Computed values

r2SCAN meta-GGA run on MgSc2S4 (magnesium scandium sulfide) (Pbam) finished: bulk elastic modulus = 78 GPa
G0W0@r2SCAN run on LiScGeS4 (Pnma) finished: offset of the lowest direct bandgap above the fundamental bandgap in one-shot GW before excitonic corrections = 0.01 eV